First-principles data

Crystal	Space group	Method	Result
HgPO2F2	P-1	r2SCAN meta-GGA	electronic contribution to the dielectric constant 2.85
CaLiBr3	Imm2	r2SCAN meta-GGA	electronic contribution to the dielectric constant 3.01; minimum optical phonon frequency at q = 0 54 1/cm; highest Γ-point phonon frequency including LO–TO splitting 281 1/cm; mean polar phonon frequency 78 1/cm
TiLuNa3O5	P1	HSE06 hybrid DFT	electronic contribution to the dielectric constant 3.43; minimum optical phonon frequency at q = 0 90 1/cm; highest Γ-point phonon frequency including LO–TO splitting 684 1/cm
InTlK2Te4	I-42m	r2SCAN meta-GGA	electronic contribution to the dielectric constant 8.25